With r2SCAN+rVV10, we obtain for TlCu2As (I-42d) a volume per atom of 21 Å³ per atom.
Calculations on Al4Ge3 (P-4) with r2SCAN meta-GGA yield a volume per atom of 19 Å³ per atom.
Calculations on Mn3Li8Si4O15 (Cm) with r2SCAN+U yield a volume per atom of 11 Å³ per atom.
With r2SCAN+rVV10, we obtain for SnIn2O5 (P-1) a volume per atom of 12 Å³ per atom.